First-principles data

With HSE06 hybrid DFT, we obtain for Au3Mg4 [I4/mmm] ((110) biaxial strain, ε∥ = +3.6%, ε⊥ = 0) a DOS near EF (about ±0.2 eV) of 0.283 states/eV per atom, an E(ε) − E(0) of 22.73 meV/atom and an average in-plane stress (tensile positive) of 4.782 GPa.